First-principles data

| crystal | case | theory | length of the shortest copper–copper bond [Å] | largest bonded Cu–Cu distance [Å] | surface–adsorbate Cu–O bond length [Å] |
|---|---|---|---|---|---|
| bare Cu(111) | surface Cu atom (bonded to 9 Cu, and to O of the adsorbate; 0.1 Å above the adsorbate-free surface's top heavy atom) beside intact adsorbed 2,2,6,6-tetramethyl-3,5-heptanedione (enol), coverage 0.67 per nm² | r2SCAN+rVV10 | 2.53 | 2.57 | 2.34 |